Simulation summary

1. Hf$_{4}$Si$_{3}$GeO$_{16}$ in P$\bar{4}$3m, No. 215: PBE mixing enthalpy with respect to F$\bar{4}$3m HfSiO$_{4}$ and F$\bar{4}$3m HfGeO$_{4}$ 1.821 meV/atom
2. Hf$_{4}$SiGe$_{3}$O$_{16}$ in P$\bar{4}$3m, No. 215: r²SCAN0 (remark: doubtful: it includes the strain energy of another functional's geometry) mixing enthalpy with respect to F$\bar{4}$3m HfSiO$_{4}$ and F$\bar{4}$3m HfGeO$_{4}$ 1.313 meV/atom